Within DD-r2SCANH with spin-orbit coupling, Sr3SiH2 in Pnma is found to have a smallest vertical gap relative to the band gap E_g, both from DD-r2SCANH of 0.01 eV.
Within DD-r2SCANH with spin-orbit coupling, BaLa2S4 in I-42d, no. 122 is found to have a smallest vertical gap relative to the band gap E_g, both from DD-r2SCANH of 0.00 eV.
Within DD-r2SCANH with spin-orbit coupling, SrGe2O5 in P-1, no. 2 is found to have a smallest vertical gap relative to the band gap E_g, both from DD-r2SCANH of 0.05 eV.
Within DD-r2SCANH with spin-orbit coupling, Ba2Cd(BO3)2 in R-3m is found to have a smallest vertical gap relative to the band gap E_g, both from DD-r2SCANH of 0.00 eV.
Within DD-r2SCANH with spin-orbit coupling, BaS2O7 in P2/c is found to have a smallest vertical gap relative to the band gap E_g, both from DD-r2SCANH of 0.09 eV.
NaLiO in P4/nmm, no. 129 was studied in DD-r2SCANH, where its smallest vertical gap relative to the band gap E_g, both from DD-r2SCANH equals 0.00 eV.
Within DD-r2SCANH, melilite-type Na2LiBe2F7 is found to have a smallest vertical gap relative to the band gap E_g, both from DD-r2SCANH of 0.27 eV.
Within DD-r2SCANH with spin-orbit coupling, LuYO2I2 in Pmma is found to have a smallest vertical gap relative to the band gap E_g, both from DD-r2SCANH of 0.00 eV.
RbAuF2 in I4/mcm, no. 140 was studied in DD-r2SCANH with spin-orbit coupling, where its smallest vertical gap relative to the band gap E_g, both from DD-r2SCANH equals 0.88 eV.
K2PbCl6 (potassium hexachloroplumbate) in Fm-3m, no. 225 was studied in DD-r2SCANH with spin-orbit coupling, where its smallest vertical gap relative to the band gap E_g, both from DD-r2SCANH equals 0.00 eV.
Within DD-r2SCANH with spin-orbit coupling, Na2CdSe2 in P2/m, no. 10 is found to have a smallest vertical gap relative to the band gap E_g, both from DD-r2SCANH of 0.00 eV.
Within DD-r2SCANH with spin-orbit coupling, SrGaO(BO3) in R3 is found to have a smallest vertical gap relative to the band gap E_g, both from DD-r2SCANH of 0.10 eV.
LiBi2SbO6 in C2/c, no. 15 was studied in DD-r2SCANH with spin-orbit coupling, where its smallest vertical gap relative to the band gap E_g, both from DD-r2SCANH equals 0.00 eV.
Li2BeF4 (FLiBe) in Cm, no. 8 was studied in DD-r2SCANH, where its smallest vertical gap relative to the band gap E_g, both from DD-r2SCANH equals 0.03 eV.
CsAcF4 in R-3m, no. 166 was studied in DD-r2SCANH with spin-orbit coupling, where its smallest vertical gap relative to the band gap E_g, both from DD-r2SCANH equals 0.28 eV.
CdB2O4 (cadmium metaborate) in P2_1/c, no. 14 was studied in DD-r2SCANH with spin-orbit coupling, where its smallest vertical gap relative to the band gap E_g, both from DD-r2SCANH equals 0.01 eV.